First-principles data

aqueous Ga(OH)2(H2O)-OGa(OH)2(H2O) + H2SO4 reaction (Ga–O cleavage, Ga2O3 cluster model), 3 more waters included explicitly, 1 mol dm⁻³ etchant with its components already associated, metal first takes up the new ligand / PBE0-D3(BJ)/SMD//B3LYP-D4 (remark: this method missed its lab check; the metal has fewer neighbors than in many solids, so may react far more easily than its film; the metal may hold too few waters; ωB97M-V's barriers on metals are below measured ones; forms with a further bridge, which can be much lower, were left out) / ΔG‡ at 25 °C (maximum rise in G from the reactants or any prior minimum): 56.2 kJ mol⁻¹ / log10 of the per-bond transition state theory rate in s⁻¹ at 25 °C with 1 M preformed etchant complex: 2.9
CH2CHCH(a) → CHCHCH(a) + H(a) on the Si-terminated (112) face of the tetragonal polymorph of MoSi2 / RPBE//rev-vdW-DF2 (remark: not checked against measurements) / surface reaction energy ΔE, each adsorbate in its own cell: 0.27 eV